Simulation summary

P<sub>O</sub> in MgO (charge state -1) was studied in HSE06, where its P–Mg interatomic distance (6 closest Mg neighbours) equals 2.25 Å and its spring constant along the P–Mg axis for each of the 6 nearest Mg atoms equals 10.7 eV/Å².